Simulation summary

Crystal; System; Functional; Remark; Permeation barrier (highest point on the lowest-barrier path through the glass, relative to the free gas) [eV]; Migration energy E_m (deepest site to the peak of the lowest-barrier path across the glass) [eV]
x = 1.75 composition of a-SiOₓ modeled by Si40O70; one NH3 molecule, at one cell's bottleneck, in a ring of 10 Si and 9 O atoms, centred 1.86 Å from the nearest atom of the undisturbed glass, closest contact H to O 2.09 Å; r²SCAN on r²SCAN+rVV10 geometries; "not checked against measurements; the glass is a bond-switching model; a lower path may be missing"; 0.75; 1.25